First-principles data

Formula; Symmetry; Functional; Result
hafnium zirconium titanium nitride (Hf2ZrTiN); #123; r²SCAN; "electric field gradient (EFG) V_zz at nitrogen nuclei -1.08 ×10²¹ V/m²; asymmetry parameter η of the N EFG tensor 0.00; magnitude of C_Q(N) 0.534 MHz; position of the highest-frequency peak in the nitrogen NQR spectrum 0.401 MHz"
Fe2(C2O4)(HPO4)2·4H2O; #14; r2SCAN+U+rVV10; "electric field gradient (EFG) V_zz at iron nuclei -2.49 ×10²¹ V/m²; asymmetry parameter η of the Fe EFG tensor 0.66; electric field gradient (EFG) V_zz at carbon nuclei 3.73 ×10²¹ V/m²; asymmetry parameter η of the C EFG tensor 0.30; electric field gradient (EFG) V_zz at phosphorus nuclei 2.14 ×10²¹ V/m²; asymmetry parameter η of the P EFG tensor 0.43"
YInGaSn intermetallic; #47; r²SCAN; "electric field gradient (EFG) V_zz at yttrium nuclei 1.57 ×10²¹ V/m²; asymmetry parameter η of the Y EFG tensor 0.23; electric field gradient (EFG) V_zz at indium nuclei 8.71 ×10²¹ V/m²; asymmetry parameter η of the In EFG tensor 0.38; magnitude of C_Q(In) 163 MHz; position of the highest-frequency peak in the indium NQR spectrum 26.8 MHz"
VCu6Zn5; Cmmm; r²SCAN; "electric field gradient (EFG) V_zz at vanadium nuclei 0.90 ×10²¹ V/m²; asymmetry parameter η of the V EFG tensor 0.36; magnitude of C_Q(V) 1.14 MHz; position of the highest-frequency peak in the vanadium NQR spectrum 0.240 MHz"